According to LAK on r2SCAN geometries, heavily doped InGaZnO4 (R3m) in which 1.4×10²¹ antimony atoms per cm³ replace 11.1% of the zinc atoms (layered Ga/Zn ordering, periodically repeated neutral impurities of Cs symmetry, r2SCAN lattice of the pure host crystal, spin-orbit coupling not included) (remark: not checked against measurements; another form is close in energy, and other methods may prefer it) has a shift of the lowest split CBM level upon doping of -1.082 eV, an unfolded spectral weight of the lowest component of the split conduction band minimum of 41 %, a doping-induced shift of the second-lowest level of the split conduction band edge of 0.551 eV and a spectral weight of the second-lowest level formed by splitting of the conduction band edge Ec of 57 %.
At the r2SCAN meta-GGA level, MgZnO2 (Pmc21) with Sn replacing 6.25% of the Zn atoms, i.e. 1.3×10²¹ Sn atoms per cm³ (periodically doped ordered alloy, neutral impurities, r2SCAN cell parameters from before doping, excluding SOC) (remark: not checked against measurements; the conduction band edge is ill-defined) shows a shift of the lowest split CBM level upon doping of -1.278 eV, an unfolded spectral weight of the lowest component of the split conduction band minimum of 38 %, a doping-induced shift of the second-lowest level of the split conduction band edge of 0.595 eV and a spectral weight of the second-lowest level formed by splitting of the conduction band edge Ec of 59 %.
At the LAK on r2SCAN geometries level, P42/mnm SnO2 with [Mn_Sn] = 1.1×10²¹ cm⁻³ (4.17% of Sn sites) (periodically repeated neutral dopants, lattice constants fixed at the undoped r2SCAN values, no SOC) (remark: not checked against measurements; the conduction band edge is ill-defined) shows a majority-spin energy shift due to doping of the lowest-lying state of the split conduction band bottom of 0.034 eV, a spectral weight of the lowest sublevel of the split conduction band edge (majority spin) of 46 %, an energy shift upon doping of the second-lowest majority-spin level of the split conduction band minimum of 0.160 eV and a second-lowest split CB-edge level spectral weight, majority spin of 52 %.
At the TASK on r2SCAN+rVV10 geometries level, Cl-substituted 2H-MoSe2 (P63/mmc, 2.08% of Se replaced, N_Cl = 6.7×10²⁰ cm⁻³) (bulk van der Waals crystal, ordered neutral dopants, lattice fixed at undoped-host r2SCAN+rVV10 values, 3m site, without spin-orbit coupling) (remark: not checked against measurements; another form is close in energy, and other methods may prefer it; its carriers are neither clearly free nor bound; the conduction band edge is ill-defined) shows a majority-spin energy shift due to doping of the lowest-lying state of the split conduction band bottom of -0.244 eV, a spectral weight of the lowest sublevel of the split conduction band edge (majority spin) of 17 %, an energy shift upon doping of the second-lowest majority-spin level of the split conduction band minimum of -0.058 eV, a second-lowest split CB-edge level spectral weight, majority spin of 25 %, a majority-spin shift of the third-lowest conduction-band-edge sublevel upon doping of -0.006 eV and a spectral weight of the third-lowest level into which the conduction band edge splits, majority spin of 53 %.
At the r2SCAN meta-GGA level, GaP (F-43m) with 6.25% of the P atoms replaced by S (1.5×10²¹ cm⁻³) (periodically repeated neutral dopants, lattice constants fixed at the undoped r2SCAN values, no SOC) (remark: not checked against measurements) shows a shift of the lowest split CBM level upon doping of -0.104 eV, an unfolded spectral weight of the lowest component of the split conduction band minimum of 84 %, a doping-induced shift of the second-lowest level of the split conduction band edge of 0.266 eV and a spectral weight of the second-lowest level formed by splitting of the conduction band edge Ec of 15 %.
At the HSE06 on r2SCAN geometries level, 4H-SiC (space group P6₃mc) with 1.56% of the C atoms replaced by Mg (7.6×10²⁰ cm⁻³) (neutral periodic dopants at a hexagonal site (4 Si neighbours), undoped r2SCAN lattice, m site symmetry, no spin-orbit) (remark: not checked against measurements; another form is close in energy, and other methods may prefer it) shows a spin-down (minority) shift on doping of the lowest branch of the split conduction band edge of -1.692 eV, a weight of the conduction band minimum (CBM) state in its lowest split level, minority spin of 8 %, a minority-spin CB edge shift (doped − undoped), second-lowest split level of 0.034 eV, a minority-spin spectral weight of the second-lowest level of the split conduction band edge of 62 %, a ΔE on doping of the third-lowest level into which the CB edge splits, minority spin of 0.241 eV and a percentage spectral weight of the third-lowest split CBM level, minority-spin channel of 12 %.